Computed values

ZrLaBa2O6 (C2/m), neutral Zr-on-Ba antisite defect, 30-atom cell | HSE12s | mean density of states in a window of roughly ±0.4 eV centred on EF: 0.508 states/eV per atom
Ga3CuBa2Ge4 (P-4m2), La-for-Ba substitution, 25% La | optB86b-vdW (remark: doubtful) | mean density of states in a window of roughly ±0.4 eV centred on EF: 0.347 states/eV per atom
Al6MoTi (P4/mmm), neutral missing Ti atom, 32-atom cell | r2SCAN-L | mean density of states in a window of roughly ±0.4 eV centred on EF: 0.385 states/eV per atom
B2 MoW, Nb-for-W substitution, 6.25% Nb | DFT-PBEsol | mean density of states in a window of roughly ±0.4 eV centred on EF: 0.533 states/eV per atom